{"formula": "SrMo(BO3)2", "sg": "R-3, rhombohedral", "xc": "r2SCAN+U", "mean Bader charge (Sr) [e]": 1.69, "mean Bader charge (Mo) [e]": 2.47, "mean Bader charge (B) [e]": 2.42, "mean Bader charge (O) [e]": -1.50}
{"formula": "Ra2SrSe3", "sg": "P-3m1, trigonal", "xc": "r2SCAN+rVV10", "electrons per atom (filled shells, Se 4p)": 5.5, "band centre from the valence band top (filled shells, Se 4p) [eV]": -0.86}
{"formula": "ScNi2Si", "sg": "P6_3/mmc, hexagonal", "xc": "r2SCAN meta-GGA", "elastic constant (C11) [GPa]": 300, "elastic constant (C12) [GPa]": 121, "elastic constant (C13) [GPa]": 82.9, "elastic constant (C33) [GPa]": 209, "elastic constant (C44) [GPa]": 72.6}
{"formula": "Y3AuZn8", "sg": "R3m", "xc": "r2SCAN meta-GGA", "states at the Fermi level [per eV per atom]": 0.43}